Simulation summary

Task: estimate the HISS result for a (100)-oriented monoclinic Ni4Co3Fe2 surface (space group No. 12) (10.0 Å thick film) (remark: doubtful: the run may have ended in a false, metastable or unconverged electronic or spin state).
Answer: total magnetic moment per atom 1.76 μ_B/atom

Task: estimate the r2SCAN meta-GGA result for a (10-10)-oriented hexagonal Pd6Ge2As surface (space group No. 189) (11.9 Å thick film).
Answer: calculated E_gap 0.00 eV

Task: estimate the HSE06 hybrid DFT result for a (10-11) thin film of diyttrium carbide (thickness ≈ 9 Å, Lu substituted for the outermost Y).
Answer: calculated E_gap 0.00 eV

Q: What does r2SCAN meta-GGA give for a (0001) thin film of Ga2Mn2Si (around 10 Å in thickness, indices relative to the ordered structure's axes)?
A: The total magnetic moment per atom is 0.94 μ_B/atom.

Q: What does r2SCAN meta-GGA give for the neutral v_Ni defect in tetragonal NiLa2N2 (space group No. 139) (25-atom cell, chemical potentials of the pure elements)?
A: The defect formation enthalpy ΔH_f is 1.32 eV.

Task: estimate the r2SCAN meta-GGA result for a (101)-oriented tetragonal Sn2ZnGd surface (space group No. 129) (11.9 Å thick film).
Answer: calculated E_gap 0.00 eV

Task: estimate the r2SCAN meta-GGA result for a (100)-oriented tetragonal lanthanum platinum borocarbide surface (space group No. 139) (9.6 Å thick film).
Answer: near-Fermi-level density of states (DOS, window half-width ≈ 0.2 eV) 0.370 states/eV per atom

Q: What does GGA-PBEsol give for the (110) surface of CrCo5Al4 (space group P4/mmm) (8.0 Å film)?
A: The specific surface energy is 2.43 J/m².

Q: What does MACE-MPA-0 (machine-learned potential) give for a neutral Al interstitial in BaZnGa2Al (space group I-4m2) (25-atom cell, from the pure elements)?
A: The defect formation enthalpy ΔH_f is 1.88 eV.

Task: estimate the r2SCAN meta-GGA result for the (10-10) surface of Co7Ni2 (space group P-31m) (11.0 Å film).
Answer: workfunction 4.52 eV

Q: What does rVV10 give for monoclinic ordered Sn1.25Ge0.75Te (space group No. 8)?
A: The bulk modulus K is 32 GPa.

Task: estimate the GGA-PBEsol result for the (101) surface of Mn4FeNi5 (space group P4/mmm) (10.7 Å film).
Answer: workfunction 4.14 eV

Q: What does SevenNet-0 (machine-learned potential) give for Li3Hg2In3SeS7 (space group P1)?
A: The volume per atom is 24.7 Å3/atom.

Q: What does r²SCAN+D3(BJ) give for the P_S defect (next to 2 Pd and 1 Pt) in monoclinic PdPtS4 (space group No. 12) (1 in every 24 substituted)?
A: The calculated largest gap near E_F is 0.435 eV and the calculated gap between the highest occupied and lowest unoccupied levels is 0.000 eV.

Task: estimate the HSE06 hybrid DFT result for a (010)-oriented monoclinic SnGeBi2Se5 surface (space group No. 8) (8.7 Å thick film).
Answer: calculated E_g^dir 0.828 eV

Q: What does r2SCAN meta-GGA give for the neutral v_Ge defect in monoclinic CrCuGeS4 (space group No. 12) (periodic cell with 28 atoms) (remark: doubtful: the moment doesn't fit the electron count, so bands are partly filled on this k-mesh)?
A: The net spin magnetic moment per cell is 0.694 μ_B and the largest atomic spin magnetic moment is 2.563 μ_B.

Task: estimate the TPSS result for orthorhombic Ni6PtPdB4 (space group No. 38) (remark: doubtful: it includes the strain energy of another functional's geometry).
Answer: energy relative to the composition-weighted average of PdNi3B2 and PtNi3B2 in their Fmm2 forms -0.445 meV/atom

Q: What does DFT-LDA give for the (11-20) surface of YCu2As2 (space group P-3m1) (4.0 Å film)?
A: The near-Fermi-level density of states (DOS, window half-width ≈ 0.2 eV) is 0.635 states/eV per atom.

Task: estimate the DFT-LDA result for a (10-10)-oriented trigonal Ag3Rh2Mg4 surface (space group No. 164) (3.8 Å thick film) (remark: doubtful).
Answer: near-Fermi-level density of states (DOS, window half-width ≈ 0.2 eV) 0.353 states/eV per atom

Q: What does GGA-PBEsol give for a (101)-oriented tetragonal TiMg surface (space group No. 129) (16.4 Å thick film)?
A: The specific surface energy is 1.44 J/m².

Q: What does HSE06 hybrid DFT give for a (10-10)-oriented rhombohedral BiSn3Te4 surface (space group No. 166) (4.0 Å thick film) (remark: doubtful: the cells may differ in a second way, such as a distortion that only some of them made, so their differences needn't come from the stated change)?
A: The near-Fermi-level density of states (DOS, window half-width ≈ 0.2 eV) is 0.260 states/eV per atom.

Q: What does DFT-LDA give for the Sb_Si defect in tetragonal calcium silicon nitride (space group No. 122) (1 in every 16 substituted)?
A: The net spin magnetic moment per cell is 1 μ_B and the largest atomic spin magnetic moment is 0.325 μ_B.

Task: estimate the v2-sregTM result for rhombohedral ordered Fe2Se1.5S1.5 (space group No. 155).
Answer: near-Fermi-level density of states (DOS, window half-width ≈ 0.4 eV) 0.774 states/eV per atom, spin polarization near the Fermi level -33.16 % and largest atomic spin magnetic moment 0.655 μ_B

Q: What does r2SCAN meta-GGA give for the Ga_Hg defect (site 1 of 2) in tetragonal AlHg2CuSe4 (space group No. 82) (1 in every 8 substituted)?
A: The lattice parameter a is 5.927 Å, the c-axis lattice parameter is 11.45 Å, the mean distance between the dopant and its 4 nearest neighbours is 2.495 Å and the volume change per atom is -0.359 %.